Computed values

Within DFT-PBEsol, TiTa3O8 (space group P2/m) is found to have an energy of formation of -2.79 eV per atom.

Within DFT-r2SCAN, the zinc scandium lead oxide ZnSc2PbO6 (space group P-6m2, No. 187) is found to have an energy of formation of -2.33 eV per atom.

Within DFT-PBEsol, the barium copper gallium hydride BaCuGaH6 (space group F-43m, No. 216) is found to have an energy of formation of -0.12 eV per atom.

Within DFT (LDA), Zr2CN (space group Fmmm) (remark: doubtful: it includes the strain energy of another functional's geometry) is found to have an energy of formation of -1.61 eV per atom.